DFT results

At the B3LYP-D4/C-PCM with no outer waters level, [MoF(OH)4(H2O)]⁻(aq) (distorted octahedral, triplet) shows a bond length from Mo to F of 2.050 Å, a shortest bond length from Mo to hydroxide of 1.929 Å, a longest bond length from Mo to hydroxide of 2.052 Å and a bond length from Mo to water of 2.337 Å. At the ωB97M-V//r2SCAN+rVV10 level, the reaction Hf* + HCOOH(g) → Hf(HCOO)* + H* (on O) at a top Hf atom (originally bonded to 6 O) on clean monoclinic HfO2(-111) surface (A = 1.31 nm² per surface cell) (remark: not checked against measurements) shows a reaction energy of the ligand's uptake of -3.02 eV. At the RPBE//rev-vdW-DF2 level, the reaction SiH2N(C(CH3)(NCH3))(CH3)* → SiHN(C(CH3)(NCH3))(CH3)* + H* on Co/Si-terminated CoSi(100) shows an activation barrier from the adsorbed reactant of 0.43 eV. According to r2SCAN+rVV10, tetragonal (P42/nmc) Hf0.5Zr0.5O2:Y with Y at a cation-site fraction of 6.25% and compensating V_O at an O-site fraction of 1.56% (polar-phase (111) in-plane lattice, ε∥ = 0%, this phase in its lowest-energy epitaxial orientation, single quasirandom Hf15Zr15Y2O63 supercell) has an effective coordination number of Y of 7.7, a mean bond length of Y of 2.313 Å, an effective coordination number of Hf of 6.6, a mean bond length of Hf of 2.136 Å, an effective coordination number of Zr of 6.8 and a mean bond length of Zr of 2.159 Å. According to r²SCAN, N on O's site in amorphous In-Zn oxide (In:Zn = 1:1) (mean over sites) (remark: a learned potential made the glass; not checked against measurements, and a related check on crystals missed; a single hole may be bound too weakly) has an effective correlation energy U of 0.28 eV. According to ωB97X-D3(BJ), gaseous Zr(NMe2)(OH)3 (name: (dimethylamido)trihydroxozirconium) has a zero-point energy of 3.229 eV. At the PBEsol level, Co-doped antipolar orthorhombic Pbca ZrO2 with 6.25% Co on the cation sites and 3.12% charge-compensating O vacancies on the O sites (stress-free, Zr30Co2O62 SQS supercell, one configuration) (remark: not checked against measurements) shows an energy relative to the polar Pca21 phase of -7.5 meV per formula unit. According to r2SCAN+rVV10, one H2O molecule in hydrogenated amorphous carbon (a-C:H) with 36% H (modelled as C96H54) (at one cell's lowest site, centred 2.59 Å from the nearest atom of the undisturbed glass, closest contact H to H 2.25 Å, at rest) (remark: the glass is a bond-switching model; for the intact gas, which may also react with the glass) has a harmonic wavenumber of the guest with the glass held still (7th highest mode) of 90 cm-1, a harmonic wavenumber of the guest with the glass held still (8th highest mode) of 80 cm-1 and a harmonic wavenumber of the guest with the glass held still (9th highest mode) of 40 cm-1. According to HSE06-D3(BJ)//r2SCAN+rVV10, the reaction AcOH → OAc* + H* (by O-H scission; AcOH = acetic acid) on Cu2O(100) with 5.6 bridging OH/nm² (model of native copper oxide) (slab cell with a surface area of 1.43 nm²) (remark: not checked against measurements) has a reaction energy (from the separated reactants to the adsorbed products) of -0.40 eV. At the r2SCAN+rVV10 level, parallel bilayer GaSe (lower)/HfSe2 (upper) under interlayer sliding (initial stacking AbbA BcA, final stacking AbbA CaB) (anion positions in capital letters, lowest plane first, strained to remove the lattice mismatch) (remark: not checked against measurements) shows a lattice constant of 3.750 Å, a biaxial strain of the GaSe layer of -0.03 %, a biaxial strain of the HfSe2 layer of 0.04 %, a change in the electrostatic potential step (vacuum above minus below) of 79.5 mV, a switchable 2D polarization (half the magnitude of the change in the vertical dipole per area) of 0.352 pC/m and an interlayer binding energy (in AbbA BcA stacking) of 16.20 meV/Å². At the ωB97M-V/SMD//B3LYP-D4 with no outer waters level, aqueous [In(HPO4)(H2O)5]⁺ (octahedral, singlet, ligand bound by 1 phosphoryl O, protonated at phosphoryl O; ligand, in any protonation state: phosphate) shows a Wiberg bond order from In to the ligand's phosphoryl O of 0.47, a lowest Wiberg bond order from In to water of 0.31 and a highest Wiberg bond order from In to water of 0.32. At the r2SCAN+rVV10 level, (001)-oriented polar orthorhombic Hf0.5Zr0.5O2 (space group Pca2_1) between short-circuited (110)-oriented tungsten electrodes (8 cation planes thick, ordered alloy, bcc W strained to fit the film, abrupt single-domain model, polarization counted from cubic fluorite, with 1/2 O removed for each outermost cation at its top interface) (remark: not checked against measurements; such voltages were far off in lab checks, mostly with the wrong sign) shows a built-in voltage (top electron barrier minus bottom, at zero displacement field) of -0.39 V. At the rev-vdW-DF2 level, adsorbed H2O on the Si-terminated (011) facet of IrSi (axes chosen so that b < a < c) shows a zero-point energy change on adsorption of 0.08 eV, a net Bader charge on the adsorbate of -0.04 e, a work function change on adsorption (one adsorbate per 1.57 nm²) of -0.37 eV and a highest harmonic wavenumber of the adsorbate of 3491 cm-1. According to LAK on r2SCAN geometries, an O atom (bonded to 3 In and 1 Zn; 2.90 Å from the defect) at interstitial H (charge -1; as H on metal; nearest metals Zn at 1.7 Å, In at 2.0 Å, Zn at 2.7 Å, In at 2.8 Å and In at 3.2 Å) in a-In-Zn-O (cation ratio In:Zn = 2:1) (remark: such values missed their lab check; a learned potential made the glass; usually not the lowest form at this charge; the sign means little, as η is near 1) has a quadrupole coupling C_Q of ¹⁷O of -1.79 MHz. According to ωB97M-V//ωB97X-D3(BJ), the gas-phase dissociation ZrCl3(NHMe) → ZrCl3 + NHMe (remark: not checked against measurements) has a bond dissociation energy at 0 K of 4.01 eV. At the HSE06 on r2SCAN+rVV10 geometries level, a single NbOCl2 sheet adopting the NbOI2 crystal structure (at +4% strain along the metal-oxygen chain axis with the other axis held, relaxed from a polar start) (remark: not checked against measurements) shows an in-plane 2D polarization of 234 pC/m and an effective charge of a metal atom over its polar displacement of 8.3 e.